Computed values

InGaZnO4 in the amorphous phase, Ga atom (bonded to 4 O; 2.66 Å from the defect) at an O vacancy (charge +2; the missing O was bonded to 1 In, 2 Ga and 1 Zn; nearest metals In at 2.3 Å, Zn at 2.3 Å, Ga at 2.4 Å, Ga at 2.7 Å and Ga at 2.9 Å)
functional: LAK on r²SCAN geometries
remark: such values missed their lab check; a learned potential made the glass; includes a lasting rearrangement of the glass
quadrupole coupling C_Q of ⁷¹Ga: -16.0 MHz